Compound & System & Theory & Remark & Hf 4f core-electron binding energy (CEBE) minus its mean inside the monoclinic HfO$_{2}$ without the defect [eV] & Initial-state Hf 4f binding-energy shift with respect to the mean peak position inside the monoclinic HfO$_{2}$ without the defect [eV] & Hf 4f final-state shift relative to the mean line of the defect-free monoclinic HfO$_{2}$ interior [eV] \\
\hline
monoclinic-phase (001) HfO$_{2}$ on top of a-SiO$_{2}$ & Hf atom (bonded to 6 O at 1.97 to 2.19 Å; 2.4 Å from the defect's centre; 1.2 Å into the monoclinic HfO2 from the interface) at an O vacancy (charge +2; 0.8 Å into the monoclinic HfO2 from the interface) in a stack & PBEsol ΔSCF on HSE06 geometries & atoms' shifts narrowly missed their lab check; one small model of the interface; the frozen core made Hf's shifts 21% too large in test molecules & 0.71 & 0.56 & 0.15 \\